Within DFT-HSE06, Al₇P₄SbAs₂ (P1) (remark: doubtful: it includes the strain energy of another functional's geometry) is found to have an enthalpy of mixing ΔH_mix from the R3 end members Al₇P₄Sb₃ and Al₇P₄As₃ of 5.657 meV/atom.

Al₇P₄Sb₂As (P1) was studied in AM05 (remark: doubtful: it includes the strain energy of another functional's geometry), where its enthalpy of mixing ΔH_mix from the R3 end members Al₇P₄Sb₃ and Al₇P₄As₃ equals 4.376 meV/atom.